Calculated properties

According to r2SCAN+U, Reuss's bound at 300 K, MgNiO₂ [R-3m, No. 166] has a B_Reuss at room temperature at the r2SCAN+U level of 179.3 GPa.
According to r2SCAN+U, Reuss's bound at 300 K, AlTiBO₅ [P2₁/c, No. 14] has a B_Reuss at room temperature at the r2SCAN+U level of 187.1 GPa.
At the r2SCAN+U, Reuss's bound at 300 K level, Li2MnSi2O6 [Fdd2] shows a B_Reuss at room temperature at the r2SCAN+U level of 70.5 GPa.
According to r2SCAN+U, Reuss's bound at 300 K, Ni₁₅Ti₄O₂₄ [P-3m1, No. 164] has a B_Reuss at room temperature at the r2SCAN+U level of 186.4 GPa.